Benchmark for EuOF (R-3m)

Lattice constant c. Measurements give 19.34 Å (rhombohedral, hexagonal axes) and 19.344 Å (rhombohedral). Calculations give 19.18 Å with DFT (PBEsol).

Lattice constant a. In the lab it is 3.884 Å (rhombohedral). Calculations give 3.872 Å with DFT (PBEsol).